Calculated properties

ordered In0.75Ga0.25S, two-dimensional (2D) nanosheet, +0.5% biaxial strain in its plane; PBE+D3 (remark: doubtful); hole effective mass (harmonic mean over directions): 7.274 m₀